First-principles data

Compound & Space group & System & Theory & Remark & Substitution energy E_sub [eV] \\
\hline
hexagonal magnesium diboride & - & C replacing B, 1 out of 48 & r2SCAN+rVV10 & - & 0.08 \\
LaAsO4 & I41/a & P substituting for As, 1 in 10 & mBEEF & doubtful: it includes the strain energy of another functional's geometry & -3.78 \\